Simulation summary

| compound | space group | system | method | result |
|---|---|---|---|---|
| LiBiSe2 | R-3m | - | HSE06 | calculated band gap 1.5 eV |
| Ge9Se16F4 | I-4 | (100) slab | band alignment in G0W0 (on r²SCAN's bands) | ionisation energy by G0W0 at the most stable face 7.27 eV; electron affinity by G0W0 4.17 eV |
| LiH2AsO4 | C2 | - | r²SCAN+D4 | formation energy -1.5 eV per atom |
| InCrNbO7 | P-3 | - | r²SCAN+rVV10 | volume 14 Å³ per atom |
| Fe11O12 | P-1 | - | r²SCAN+U | largest atomic moment 3.88 μB; magnetisation 0.00 T; lead of parallel spins over the best other order -52 meV per magnetic atom |
| CuGaSi2P4 | I-42m | - | HSE06+D3 | calculated least direct gap 1.26 eV; calculated band gap with spin-orbit coupling 1.17 eV; density 3.65 g/cm³; energy above competing phases 36 meV/atom |
| ordered Mg0.5Zn0.5O | Pmc21 | (120) slab | r²SCAN | surface energy 1.3 J/m² |
| Hg5In2Te8 | I-4m2 | - | r²SCAN+rVV10 | volume 35 Å³ per atom |
| SrBe2N2 | P4/mbm | - | r²SCAN | formation energy -1.2 eV per atom |
| Ta8Mo4AsSe23 | Cm | - | r²SCAN+rVV10 | density 7.98 g/cm³; energy above competing phases 25 meV/atom; cohesive energy 5.17 eV/atom; states at Fermi level 0.28 per eV per atom |
| Ti24N31 | Cmmm | - | r²SCAN | volume 11 Å³ per atom |
| PtSbI | Pmmn | - | r²SCAN+D3 | volume 29 Å³ per atom |
| Sr4AgTe5 | P3m1 | - | r²SCAN | volume 37 Å³ per atom |
| Mn2Fe2GeAs | Pmma | - | r²SCAN | magnetic moment 0.9 μB per atom |
| Mg2IrH5 | P4/nmm | (101) surface | r²SCAN | ionization energy 3.3 eV |
| LiHg2InS4 | Pmn21 | - | G0W0 with spin-orbit coupling | calculated band gap 2.1 eV |
| BaLaF5 | C2/c | - | r²SCAN+U | calculated band gap 7.5 eV |
| W3B2C2 | P63/mmc | - | r²SCAN | shear modulus 291 GPa; Young's modulus 693 GPa |
| Co2CuTe | P-3m1 | (0001) surface | r²SCAN | surface energy 0.1 J/m² |
| Al16P8I13Br11 | P1 | - | r²SCAN | density 3.54 g/cm³; energy above competing phases 58 meV/atom; cohesive energy 3.26 eV/atom |
| Li2ThGe2 | I4/mmm | - | r²SCAN | shear modulus 46 GPa; Young's modulus 111 GPa |
| Li2CaLuMgAlN4 | P21/c | - | PBE0 | calculated least direct gap 3.58 eV; calculated band gap with spin-orbit coupling 3.55 eV; density 4.96 g/cm³; energy above competing phases 35 meV/atom |
| GeSClF | Pna21 | - | HSE06 | calculated least direct gap 4.99 eV; calculated band gap with spin-orbit coupling 4.88 eV; density 2.00 g/cm³; energy above competing phases 1 meV/atom |
| K3TaTe4 | Pnma | - | r²SCAN+rVV10 | calculated least direct gap 1.66 eV |
| Th2N2Po | I4/mmm | - | HSEsol | calculated least direct gap 2.02 eV; calculated band gap with spin-orbit coupling 1.19 eV; density 10.57 g/cm³; energy above competing phases -372 meV/atom |
| Fe12Sb2O21 | P2/c | - | r²SCAN+U | magnetic moment 0.0 μB per atom |
| CoHPO3 | R-3 | - | r²SCAN+U+rVV10 | formation energy -1.6 eV per atom |
| CuBe7Zn4 | R-3m | (0001) slab | r²SCAN | adsorption energy of Cl by r2SCAN -1.83 eV; adsorption energy of OH by r2SCAN -2.13 eV; adsorption energy of Cl less that of OH by r2SCAN 0.29 eV |
| BiAl2O3F3 | P63cm | - | the RPA on parting layers (on PBEsol's orbitals, with r²SCAN+D4's spacing and relaxation) | exfoliation energy by the RPA 50.2 meV/Å² |
| ScGe | P-62m | - | r²SCAN | shear modulus 47 GPa; Young's modulus 118 GPa |
| La2Ir2O7 | Cmc21 | - | r²SCAN | formation energy -2.1 eV per atom |
| NaGeP | R3m | - | HSE06+D3 | calculated band gap 1.0 eV |